{"formula": "beta-Si3N4", "sg": "P63/m", "case": "Ge on N's site, charge -2, spin 1/2, on the N site with 3 Si at a mean 1.74 Å, about Cs symmetry, nucleus: N with 3 Si at 1.71 to 1.74 Å, 4.5 Å from the atom with the most spin, mean of 2 alike", "xc": "HSE06", "remark": "this charge is never the stable one", "p-orbital spin population in the atom's PAW sphere [electrons]": 0.003}
{"formula": "α-quartz silicon dioxide", "sg": "#154", "case": "(O_i + Ge_Si) complex, charge -1, spin 1/2, about C1 symmetry, nucleus: O with 2 Si at 1.60 to 1.61 Å, 2.76 Å from the atom with the most spin", "xc": "HSE06", "p-orbital spin population in the atom's PAW sphere [electrons]": 0.006}
{"formula": "wurtzite ZnO", "sg": "P63mc", "case": "vacancy of Zn next to interstitial H, charge +1, spin 1, about Cs symmetry, nucleus: O with 3 Zn at 2.01 to 2.02 Å, with the most spin, mean of 2 alike", "xc": "HSE06", "p-orbital spin population in the atom's PAW sphere [electrons]": 0.671}
{"formula": "HfZrO4", "sg": "Pc", "case": "Cu on Hf's site, polar orthorhombic phase, Hf and Zr in alternate (001) planes, charge +1, spin 2, about C1 symmetry, nucleus: O with 1 Cu at 1.98 Å, 2 Zr at 2.14 to 2.34 Å and 1 Hf at 2.24 Å, 1.98 Å from the atom with the most spin", "xc": "HSE06", "remark": "this charge is never the stable one; a lower, rearranged state exists", "p-orbital spin population in the atom's PAW sphere [electrons]": 0.170}
{"formula": "m-zirconium oxide", "case": "Cu_Zr center, charge 0, spin 1/2, about C1 symmetry, nucleus: O with 3 Zr at 2.08 to 2.18 Å and 1 O at 2.38 Å, 2.38 Å from the atom with the most spin", "xc": "HSE06", "p-orbital spin population in the atom's PAW sphere [electrons]": 0.146}
{"formula": "monoclinic HfO2", "sg": "P21/c", "case": "vacancy of Hf, charge -3, spin 1/2, about C1 symmetry, nucleus: O with 4 Hf at 2.17 to 2.29 Å and 1 O at 2.20 Å, 2.2 Å from the atom with the most spin", "xc": "HSE06", "remark": "this charge is never the stable one", "p-orbital spin population in the atom's PAW sphere [electrons]": 0.169}
{"formula": "hafnium orthosilicate (HfSiO4)", "sg": "#141", "case": "Si_Hf center, charge -1, spin 1/2, about C1 symmetry, nucleus: O with 2 Si at 1.66 to 1.74 Å and 1 Hf at 2.29 Å, 1.74 Å from the atom with the most spin", "xc": "HSE06", "p-orbital spin population in the atom's PAW sphere [electrons]": 0.034}
{"formula": "Si2N2O", "sg": "Cmc21", "case": "P on Si's site next to interstitial H, charge +1, spin 1/2, about C1 symmetry, nucleus: N with 3 Si at 1.71 to 1.74 Å, 2.54 Å from the atom with the most spin", "xc": "HSE06", "remark": "this charge is never the stable one", "p-orbital spin population in the atom's PAW sphere [electrons]": 0.022}
{"formula": "tetragonal strontium titanium oxide", "case": "V_Ti center, charge -1, spin 1/2, about C1 symmetry, nucleus: O with 1 O at 1.32 Å and 2 Sr at 2.49 to 2.50 Å, part of the defect and with the most spin", "xc": "HSE06", "remark": "this charge is never the stable one; the state is in doubt; some of the distortion may be the host's own", "p-orbital spin population in the atom's PAW sphere [electrons]": 0.426}
{"formula": "wurtzite aluminum nitride", "case": "(V_N + O_N) complex, charge -1, spin 1/2, about Cs symmetry, nucleus: N with 4 Al at 1.88 to 2.01 Å, 2.01 Å from the atom with the most spin, mean of 2 alike", "xc": "HSE06", "p-orbital spin population in the atom's PAW sphere [electrons]": 0.019}
{"formula": "IGZO (InGaZnO4)", "sg": "#10", "case": "(Zn_Ga + Zn_Ga) complex, Ga and Zn ordered in rows, charge -1, spin 1/2, about Cs symmetry, nucleus: O with 3 Zn at 2.00 to 2.04 Å, with the most spin", "xc": "HSE06", "p-orbital spin population in the atom's PAW sphere [electrons]": 0.662}
{"formula": "wurtzite GaN", "sg": "P63mc", "case": "interstitial Fe, charge +2, spin 2, about Cs symmetry, nucleus: N with 4 Ga at 1.97 to 2.00 Å, 2.45 Å from the atom with the most spin, mean of 2 alike", "xc": "HSE06", "p-orbital spin population in the atom's PAW sphere [electrons]": 0.032}
{"formula": "MgO", "sg": "Fm-3m", "case": "C on O's site, charge +1, spin 3/2, about Oh symmetry, nucleus: O with 6 Mg at 2.10 to 2.13 Å, 2.96 Å from the atom with the most spin, mean of 12 alike", "xc": "HSE06", "p-orbital spin population in the atom's PAW sphere [electrons]": 0.035}
{"formula": "α-aluminium oxide", "case": "(V_Al + F_O) complex, charge 0, spin 1, about C1 symmetry, nucleus: O with 4 Al at 1.86 to 2.07 Å, 2.28 Å from the atom with the most spin", "xc": "HSE06", "p-orbital spin population in the atom's PAW sphere [electrons]": 0.124}
{"formula": "anatase titania", "case": "Fe_Ti center, charge +2, spin 2, about Cs symmetry, nucleus: O with 1 Fe at 1.78 Å and 2 Ti at 2.03 to 2.06 Å, 1.78 Å from the atom with the most spin", "xc": "HSE06", "remark": "a lower, rearranged state exists", "p-orbital spin population in the atom's PAW sphere [electrons]": 0.015}
{"formula": "β-Ga2O3", "sg": "C2/m", "case": "Fe on Ga's site, charge 0, spin 5/2, on the Ga site with 6 O at a mean 2.00 Å, about Cs symmetry, nucleus: O with 3 Ga at 1.86 to 2.07 Å and 1 Fe at 2.05 Å, 2.05 Å from the atom with the most spin", "xc": "HSE06", "p-orbital spin population in the atom's PAW sphere [electrons]": 0.068}